DFT results

Hg3 In1(100) surface (space group Pmmn, #59), 11.4 Å film / DFT (PBEsol) (remark: doubtful) / density of states N(E) averaged over approximately E_F ± 0.2 eV: 0.352 states/eV per atom